- zinc-blende SiGe (F-43m, cubic): r²SCAN+rVV10 calculated energy band gap 0.73 eV [experiment: Si0.5Ge0.5 (alloy, amorphous): optical gap = 1.45 eV (film, hydrogenated a-Si,Ge:H, about 50 at.% Ge, glow discharge, Tauc plot)]
- alpha-cristobalite GeO₂ (P4₁2₁2, tetragonal), (001) slab, 11.0 Å slab: DFT-PBEsol calculated energy band gap 2.03 eV [experiment: bulk GeO2 (rutile, P42/mnm): band gap = 4.68 eV]
- Ge₃Bi₃SbAs₂Se₁₂, 2D sheet: r²SCAN+rVV10 calculated energy band gap 0.25 eV
- zinc-blende GaSb (F-43m, cubic), (110) slab, 10.8 Å slab: PBEsol+D3(BJ) calculated energy band gap 0.47 eV [experiment: bulk GaSb (sphalerite, F-43m): band gap = 0.7 eV]